First-principles data

PBEsol on HSE06 geometries run on beta-gallium oxide, substitutional tantalum on the gallium site, charge +1, spin 1/2, on the Ga site with 6 O at a mean 2.00 Å, about Cs symmetry, nucleus: Ga with 6 O at 1.91 to 2.08 Å, 3.14 Å from the atom with the most spin, mean of 2 alike (remark: sensitive to the k-mesh) finished: nuclear quadrupole coupling constant (NQCC) of gallium-69 = 7.54 MHz, Voronoi spin population of the atom = 0.025 electrons
DD-PBE0 on HSE06 geometries run on gallium nitride (GaN), substitutional arsenic on the nitrogen site neighboring substitutional magnesium on the gallium site, charge 0, spin 1/2, about C3v symmetry, nucleus: Ga with 4 N at 1.91 to 1.96 Å, 3.7 Å from the atom with the most spin, mean of 6 alike finished: nuclear quadrupole coupling constant (NQCC) of gallium-69 = -11.6 MHz, Voronoi spin population of the atom = -0.001 electrons
hybrid DFT (HSE06) run on 4H-silicon carbide (space group P63mc, hexagonal), substitutional gallium on the silicon site neighboring substitutional scandium on the silicon site, 4H polytype, charge -1, spin 1/2, on the hexagonal site of Si and the quasi-cubic site of Si, about Cs symmetry, nucleus: Ga with 4 C at 1.98 to 2.00 Å, part of the defect, 2.0 Å from the atom with the most spin finished: nuclear quadrupole coupling constant (NQCC) of gallium-69 = 17.2 MHz, η = 0.11, Voronoi spin population of the atom = 0.003 electrons, atomic s spin population ρ_s (PAW sphere) = -0.005 electrons, local p-channel spin population (PAW-sphere projection) = -0.002 electrons, d-orbital spin population in the atom's PAW sphere = 0.013 electrons
DD-PBE0 on HSE06 geometries run on monoclinic ZrO2 (space group P21/c), Ga on Zr's site next to a vacancy of O, charge +2, spin 1/2, on the O site with 3 Zr at a mean 2.09 Å, about C1 symmetry, nucleus: Ga with 5 O at 1.92 to 2.03 Å, part of the defect, 1.97 Å from the atom with the most spin (remark: the sign means little, as η is near 1) finished: nuclear quadrupole coupling constant (NQCC) of gallium-69 = -16.2 MHz
PBEsol on HSE06 geometries run on rutile germanium dioxide (space group P42/mnm, tetragonal), substitutional gallium on the germanium site neighboring substitutional silicon on the germanium site, charge 0, spin 1/2, about Cs symmetry, nucleus: Ga with 6 O at 1.89 to 2.08 Å, part of the defect, 2.08 Å from the atom with the most spin finished: nuclear quadrupole coupling constant (NQCC) of gallium-69 = 11.9 MHz, Voronoi spin population of the atom = -0.004 electrons